DFT results

monoclinic Nb3AsP2 [Cm, no. 8], 50% unlike-species pairs, Cm ordering by DFT-LDA (remark: doubtful: it includes the strain energy of another functional's geometry) → energy relative to the Cm ordering with 25% unlike pairs 3.042 meV/atom